Simulation summary

formula & space group & system & method & ΔE$_{f}$ [eV/atom] & experimental value \\
\hline
orthorhombic Li$_{4}$AlBO$_{2}$N$_{2}$ & Pmmn & - & r2SCAN & -1.7 & - \\
orthorhombic Ti$_{2}$RhCu$_{2}$Ge$_{2}$Si$_{2}$ & Cmce & - & r2SCAN & -0.3 & - \\
monoclinic W$_{2}$MoN$_{5}$ & Cm & - & r2SCAN & -0.5 & - \\
orthorhombic PbY$_{2}$Te$_{4}$ & Pnma & spin-unpolarized & r²SCAN+rVV10 & -1.3 & - \\
triclinic Sc(AsF$_{6}$)F$_{2}$ & P$\bar{1}$ & - & r2SCAN & -3.0 & - \\
orthorhombic Mn$_{4}$Fe$_{3}$S$_{7}$ & Pmmn & - & r2SCAN & -0.8 & - \\
rhombohedral InNbWN$_{4}$ & R3 & - & r2SCAN & -0.4 & - \\
NiIn2GeO6 & R3 & - & r²SCAN+U & -1.7 & - \\
rhombohedral Ca$_{5}$MgMn$_{2}$As$_{2}$F$_{10}$ & R$\bar{3}$m & - & r²SCAN+U & -3.2 & - \\
tetragonal Ni$_{3}$In$_{2}$Bi$_{5}$ & P4/mmm & - & r²SCAN+rVV10 & 0.1 & - \\
orthorhombic FeVO$_{4}$ & Cmcm & - & HSE06 & -2.1 & FeVO4 (P-1): formation enthalpy = -277.72 kcal/mol (298 K) \\
triclinic In$_{2}$Al & P$\bar{1}$ & - & r2SCAN & 0.0 & - \\
monoclinic CuHfVO$_{5}$ & P2$_{1}$/c & - & r2SCAN & -2.6 & - \\
triclinic Y$_{2}$IrO$_{5}$ & P$\bar{1}$ & - & r2SCAN & -2.7 & - \\
rhombohedral Li$_{2}$PO$_{3}$F & R$\bar{3}$ & - & r2SCAN & -2.6 & - \\
triclinic BaMo$_{2}$O$_{7}$ & P$\bar{1}$ & spin-unpolarized & r2SCAN & -2.5 & - \\